Calculated properties

chalcostibite CuSbS2 (Pnma)
functional: HSE06 hybrid DFT
calculated band gap: 1.6 eV
lab value: band gap 1.5 eV (approximate)

Ru$_3$NiMg$_2$Sb$_2$ (P$\bar{4}$m2, tetragonal)
functional: r2SCAN meta-GGA
net magnetic moment: 0.0 μB per atom